DFT results

With DFT (PBEsol), we obtain for rhombohedral Fe3Ni5 (R-3m) (under an applied pressure of 7.5 GPa) a V/N of 10 Å³ per atom.

With r2SCAN+D3(BJ), we obtain for triclinic CH8N4O4S (P-1) (under an applied pressure of 1.5 GPa) a V/N of 8 Å³ per atom.